Simulation summary

15R-ZnS (R3m, #160), applied [11-20]–[1-100] shear of +6.75% | Stillinger-Weber (force field) | energy relative to the unstrained cell: 7.433 meV/atom | shear stress: 2.066 GPa
Hf3TaC4 (R-3m, #166) | PET-OMat-S (machine-learned potential) | shear modulus (Hill average): 183.2 GPa | Young's modulus (Hill average): 441.4 GPa | elastic constant C11: 486.7 GPa | elastic constant C12: 122.6 GPa | elastic constant C13: 138.7 GPa | elastic constant C33: 465.5 GPa
Au3Mg2 (P-3m1) | SevenNet-0 (machine-learned potential) | volume: 20.5 Å³ per atom
alpha-GeTe (R3m, #160) | PBEsol (remark: without LO-TO splitting) | top optical phonon: 114 cm⁻¹ [measured: highest zone-centre phonon = 123 cm⁻¹ (rhombohedral, A1 mode, Raman)]
ordered W0.5Mo0.5Se2, free-standing 2D crystal, uniaxially strained in-plane by +1.5%, normal to a shortest lattice vector, remaining dimensions unchanged | Stillinger-Weber (force field) | lowest optical phonon at the zone centre (negative if imaginary): 120.7 cm⁻¹
Ag5CdSn2 (Pmm2, #25) | PBEsol | energy of formation: -0.04 eV per atom
LiCuO2 (R-3m, #166) | PBE (remark: not the ground state) | largest spin moment on one atom: 0.880 μB
ordered Ba0.5Sr0.5F2 (P4/mmm, #123), +1% equibiaxial strain in (100) | HSE06 | calculated smallest direct gap: 8.536 eV
In2PAs (P-4m2), +0.75% biaxial strain in the (001) plane | WC | calculated band gap: 0.00 eV
rocksalt ScN (Fm-3m, #225), -1.5% equibiaxial strain in (001) | PBEsol | lowest optical phonon at the zone centre (negative if imaginary): 272.6 cm⁻¹
aragonite (CaCO3) | PBEsol (remark: doubtful) | hole mass (harmonic mean over directions): 1.574 m_e
ZrMoN2 (P-6m2, #187), -1.5% equibiaxial strain in (0001) | r²SCAN+rVV10 | calculated band gap: 0.00 eV